DFT results

Calculations on the reaction MoCl5 → MoCl4* + Cl* at a full inhibitor layer of acetic acid (bound by AcOH + OH* → C2H3O2* + H2O; 6.7 per nm²), less one molecule per cell, on a-HfO₂ slab with 6.7 surface OH per nm² (simulation cell cross-section 1.19 nm²) with r2SCAN+rVV10 (remark: an unconfirmed saddle; one patch of a glass that a learned potential made) yield a Bader charge of the reacting O atom at the transition state of -1.24 e, a Bader charge of the reacting Hf atom at the transition state of 2.71 e, a Bader charge of the reacting Mo atom at the transition state of 2.22 e and a Bader charge of the reacting Cl atom at the transition state of -0.51 e.
Calculations on wurtzite AlN with compensating vacancies on 2.08% of the cation sites and compensating vacancies on 2.08% of the N sites (stress-free, Al47N47 cell) with DFT (LDA) yield a lattice constant a of 3.100 Å and a lattice constant c of 4.948 Å.
Calculations on Ag replacing Si (AgSi) in Si₂Ti (space group No. 70) with DFT-r2SCAN (remark: not checked against measurements) yield a solution energy (against bulk Ag and bulk Si) of 2.40 eV.
With DFT-r2SCAN, we obtain for Pca2₁ ZrO₂ with 3.12% Ca on cation sites, compensated by vacancies on 1.56% of O sites ((111) film with ε_xx = ε_yy = -1% in the film plane, one Zr₃₁CaO₆₃ SQS supercell, homogeneous reversal, former spacer layers carrying the polarization afterwards and former polar layers acting as spacers) (remark: not checked against measurements) a switching barrier of 40.3 meV per formula unit, an energy of the reversed state relative to the start, with the dopants left in place of 22.0 meV per formula unit and a spontaneous polarization (half the charge switched along c) of 48.8 μC/cm².
Calculations on hexagonal ZnO (P63mc) in which H substitutes for 2.08% of the O (dopant concentration 8.8×10²⁰ cm⁻³) (periodic dopant array, charge state q = 0, cell fixed to the undoped r2SCAN lattice, local symmetry 3m, no SOC) with LAK on r2SCAN geometries (remark: the same calculation in HSE06 missed its lab check; another form is close in energy, and other methods may prefer it) yield a calculated change in the band gap (undoped host with as many electrons in jellium) of -0.006 eV, a rise of the absorption edge (undoped host with as many electrons in jellium) of 1.136 eV, an optical effective mass (undoped host with as many electrons in jellium) of 0.438 m_e and a unscreened plasma energy (undoped host with as many electrons in jellium) of 1.67 eV.
Calculations on an H atom (of a hydroxyl; nearest O at 0.978 and 1.97 Å; its O has Zn at 1.96 Å (which has 5 O), Zn at 2.10 Å (4 O), In at 2.25 Å (5 O)) at interstitial H (charge -1; as a hydroxyl; nearest metals Zn at 2.4 Å, In at 2.6 Å, In at 2.6 Å, Zn at 2.8 Å and In at 3.2 Å) in amorphous InGaZnO4 with DFT-r2SCAN (remark: such values missed their lab check, which had only other elements; a learned potential made the glass; it may ionize in a larger cell; metals trap two of the electrons, and in HSE06 such forms are almost never as stable as charge +1; includes a lasting rearrangement of the glass) yield a quadrupole coupling C_Q of ²H of 0.257 MHz and a field-gradient asymmetry η of 0.06.
With optB88-vdW//rev-vdW-DF2, we obtain for the reaction (Cp)* → CHCHCHCHCH* on W(110) (remark: not checked against measurements) a reaction energy (each species adsorbed separately) of -0.66 eV.
With PBE0-D3(BJ)/SMD//B3LYP-D4 with no outer waters, we obtain for the aqueous conversion of [Y(NH3)(OH)(H2O)6]²⁺ (dodecahedral, singlet) to [Y(NH3)(OH)(H2O)5]²⁺ (capped octahedral, singlet) (balanced by liquid water) (remark: not checked against measurements) a standard Gibbs energy change at 25 °C of -6.3 kJ/mol.